First-principles data

At the r2SCAN with a full core hole level, the mean spectrum of 8 random O atoms in low-density amorphous InGaZnO4 (5.24 g/cm³) (defect-free quenched configuration #6, spectral broadening 1 eV, measured ZnO peak used as the energy calibration standard) (remark: such values missed their lab check; a learned potential made the glass) shows an O K-edge absorption onset at a cross section of 0.25 Mb of 532.16 eV, an absorption-weighted mean photon energy ⟨E⟩ at the O K edge from 528 to 548 eV of 538.50 eV, a position of the 1st of 2 absorption peaks at the O K edge of 534.4 eV and an O K-edge photoabsorption peak location (no. 2 of 2) of 536.5 eV.